Calculated properties

Within band alignment (HSE06, as a correction to r²SCAN+rVV10), the (010) surface of CdZnGe2N4 (Pc) (against: water) (remark: about 0.4 eV less on a face of like energy) is found to have a margin for making hydrogen at pH 7 by HSE06 of 0.67 eV and a limiting margin for splitting neutral water by HSE06 at the most stable face of 0.67 eV. Within band alignment (HSE06, as a correction to r²SCAN+rVV10), O₅Pb₂U (001) (C2/c) (against: water) is found to have a margin for making hydrogen at pH 7 by HSE06 of 1.21 eV, a margin for making oxygen at pH 7 by HSE06 of 0.78 eV and a limiting margin for splitting neutral water by HSE06 at the most stable face of 0.78 eV. InO₁₀Tl₃Zr₂ (013) (P2₁/m) (against: water) was studied in band alignment (HSE06, as a correction to r²SCAN) (remark: about 0.4 eV more on a face of like energy), where its margin for making hydrogen at pH 7 by HSE06 equals -1.84 eV and its limiting margin for splitting neutral water by HSE06 equals -1.84 eV. lithium indium ditelluride (110) (I4̄2d) (against: water) was studied in band alignment (HSE06, as a correction to r²SCAN+rVV10), where its margin for making hydrogen at pH 7 by HSE06 equals 0.48 eV, its margin for making oxygen at pH 7 by HSE06 equals 0.76 eV and its limiting margin for splitting neutral water by HSE06 at the most stable face equals 0.48 eV. Within band alignment (HSE06, as a correction to r²SCAN+rVV10), CuLiS₃Si (010) (Cc) (remark: a learned potential puts a cut that couldn't be used 0.12 J/m² lower) is found to have a margin for making hydrogen at pH 7 by HSE06 of 1.09 eV, a margin for making oxygen at pH 7 by HSE06 of 0.75 eV and a limiting margin for splitting neutral water by HSE06 at the most stable face of 0.75 eV. Within band alignment (HSE06, as a correction to r²SCAN+rVV10), tungsten sulfide selenide (0001) (P3̄m1) (remark: about 0.7 eV more on a face of like energy) is found to have a margin for making hydrogen at pH 7 by HSE06 of -0.24 eV. ordered Ga₀.₂₅Al₀.₇₅P (100) (P2₁/c) (against: water) was studied in band alignment (HSE06, as a correction to r²SCAN+rVV10), where its margin for making hydrogen at pH 7 by HSE06 equals 0.64 eV, its margin for making oxygen at pH 7 by HSE06 equals 0.71 eV and its limiting margin for splitting neutral water by HSE06 at the most stable face equals 0.64 eV. The (100) surface of Li2SiSe3 (Cmc21) (against: water) was studied in band alignment (HSE06, as a correction to r²SCAN+rVV10), where its margin for making hydrogen at pH 7 by HSE06 equals 1.10 eV, its margin for making oxygen at pH 7 by HSE06 equals 0.95 eV and its limiting margin for splitting neutral water by HSE06 at the most stable face equals 0.95 eV. ordered Mg₀.₇₅Cd₀.₂₅Te (110) (I4̄2m) (atoms: as cut, against: water) was studied in band alignment (HSE06, as a correction to r²SCAN+rVV10), where its margin for making hydrogen at pH 7 by HSE06 equals 1.60 eV, its margin for making oxygen at pH 7 by HSE06 equals 0.17 eV and its limiting margin for splitting neutral water by HSE06 equals 0.17 eV. AsIZn₂ (011) (Pna2₁) (against: water) was studied in band alignment (HSE06, as a correction to r²SCAN+rVV10), where its margin for making hydrogen at pH 7 by HSE06 equals 0.63 eV, its margin for making oxygen at pH 7 by HSE06 equals 0.45 eV and its limiting margin for splitting neutral water by HSE06 at the most stable face equals 0.45 eV. Within band alignment (HSE06, as a correction to r²SCAN), GeNa₂S₂Se (100) (Cmc2₁) (against: water) is found to have a margin for making hydrogen at pH 7 by HSE06 of 1.70 eV, a margin for making oxygen at pH 7 by HSE06 of 0.24 eV and a limiting margin for splitting neutral water by HSE06 of 0.24 eV.